DFT results

Within r²SCAN+rVV10, K(110)/HfO$_{2}$(100) (polar orthorhombic hafnia type) is found to have an interfacial spacing d of 2.12 Å.